Calculated properties

Task: estimate the TASK result for interstitial H near the interface of amorphous ZrO2 on amorphous Al2O3 (2.2 Å into the amorphous Al2O3 from interface 1, bonded to 1 O at charge +1, bonded to 1 Al at charge -1) (remark: one site in one model; shallow levels aren't counted).
Answer: equilibrium charge state for E_F = E_VBM of a-ZrO2 1 e and defect charge state with the Fermi level at the conduction band edge of amorphous ZrO2 -1 e